rev-vdW-DF2 predicts that the reaction Ni(CH3NC(CH3)NCH2)* → Ni* + CH3NC(CH3)NCH2* on Al-terminated NiAl(100) (remark: the saddle has no imaginary mode on a rigid slab; an earlier saddle may be higher) has a length of the breaking Ni-C bond in the transition state of 2.70 Å, a net Bader charge of the adsorbate at the transition state of -3.93 e and a zero-point energy correction to the forward activation energy of -0.09 eV. rev-vdW-DF2 predicts that the reaction Ni(CH2CHCH2)(Cp)* → Ni(Cp)* + CH2CHCH2* on Ni-terminated δ-Ni2Si(100) (axes b < a < c) precovered with 3.8 Cl per nm² (1.05 nm² cell) (remark: the barrier may be too high, as the path starts above the reactants' lowest state; the layer rearranges into a higher form than its reference, and a lower one may exist) has a length of the breaking Ni-C bond in the transition state of 3.00 Å, an abs(ν_imag) at the TS, rigid slab of 65 cm⁻¹, a net Bader charge of the adsorbate at the transition state of -0.19 e and a zero-point energy correction to the forward activation energy of -0.06 eV.